Calculated properties

| Crystal | Theory | r(In-H), leaving ligand, reactant geometry [Å] | Summed Wiberg-Mayer bond order to the departing ligand | k_rel (relaxed force constant) of the bond undergoing dissociation [N/m] | Q_Bader(L), L = leaving ligand, reactant geometry [e] | Vertical electronic dissociation energy (unrelaxed fragments) [kJ/mol] |
|---|---|---|---|---|---|---|
| gas-phase reaction InH2 → InH + H | PBE0-D3(BJ) | 1.758 | 0.94 | 160 | -0.36 | 157 |